Calculated properties

- Pb3ZrHf2O9 (lead zirconium hafnium oxide) (P4mm, #99): PBEsol orientationally averaged effective hole mass (harmonic average) 0.570 m₀
- TiO2-B: PBEsol orientationally averaged effective hole mass (harmonic average) 3.658 m₀ [experiment: TiO2 (anatase, I41/amd): hole mass 0.8 m_e (298 K)]
- Ge4SnSiN8 (R3m, #160), +1% (0001) biaxial strain: r2SCAN orientationally averaged effective hole mass (harmonic average) 0.754 m₀, E_strain 3.761 meV/atom, mean in-plane normal stress in the tension-positive convention 5.815 GPa
- KCu2NbSe4 (potassium copper niobium selenide) (Ama2, #40), -2.4% (001) biaxial strain: r2SCAN (remark: doubtful) orientationally averaged effective hole mass (harmonic average) 1.012 m₀